Calculated properties

La8CoCu2 [C2/m] by DFT (r2SCAN) => μ_Co 0.10 Bohr magnetons
Tl₃Ce₂PuS₆ (thallium cerium plutonium sulfide) [C2/m] by r2SCAN+rVV10 => μ_Ce 1.00 Bohr magnetons, μ_Pu 4.72 Bohr magnetons
intermetallic Ti₂CrIr [Fm3̄m] by DFT (r2SCAN) => μ_Ti -0.42 Bohr magnetons, μ_Cr 1.68 Bohr magnetons, μ_Ir 0.12 Bohr magnetons
LiLaAmSbO₆ [P1̄] by DFT (r2SCAN) => μ_Am 5.44 Bohr magnetons
LiHgCdF₆ (lithium mercury cadmium fluoride) [P312] by DFT (r2SCAN) => μ_Hg 0.29 Bohr magnetons, μ_Cd 0.05 Bohr magnetons
RaLaEuZnO₅ [Fmmm] by DFT (r2SCAN) => μ_Eu 6.00 Bohr magnetons
CsRb₃Zn₂F₉ (cesium rubidium zinc fluoride) [P3̄m1] by DFT (r2SCAN) => μ_Zn 0.15 Bohr magnetons
TlNiTc₂O₈ (thallium nickel technetium oxide) [C2/m] by r2SCAN+U => μ_Ni 1.62 Bohr magnetons, μ_Tc -0.18 Bohr magnetons
CrMnAlC (chromium manganese aluminum carbide) [P3̄m1] by DFT (r2SCAN) => μ_Al -0.06 Bohr magnetons
intermetallic Fe₂Pt₈Zn [C2/m] by DFT (r2SCAN) => μ_Fe 3.44 Bohr magnetons
NpIBrF [R3m] by r2SCAN+rVV10 => μ_Np 3.51 Bohr magnetons
SrRh₃C (strontium rhodium carbide) [Pm3̄m] by DFT (r2SCAN) => μ_Rh 0.19 Bohr magnetons
CoRh2F11 [Iba2] by r2SCAN+U+rVV10 => μ_Co 2.72 Bohr magnetons, μ_Rh 0.73 Bohr magnetons
Ni4IrPd [P4/mmm] by DFT (r2SCAN) => μ_Ir 0.56 Bohr magnetons, μ_Pd 0.26 Bohr magnetons
KCr₅Te₆Se₂ [C2/m] by r2SCAN+rVV10 => μ_Se -0.15 Bohr magnetons
NaCu₃VS₄ (sodium copper vanadium sulfide) [P4̄3m] by DFT (r2SCAN) => μ_V 0.89 Bohr magnetons